* monoclinic Bi₂Sb₂Se₃Te₃ (Cm, #8): HSE06@PBE computed direct band gap 0.449 eV
* monoclinic Nb₃CN₂ (C2/m, #12): PET-OMAD-S (machine-learned potential) G_Hill 131.9 GPa, modulus of elasticity (Hill average) 343.1 GPa, ν (Hill average) 0.301, longitudinal wave velocity of the polycrystalline aggregate 7.507 km/s, transverse elastic wave velocity in the polycrystal 4.004 km/s, Debye temperature from elastic constants 603.9 K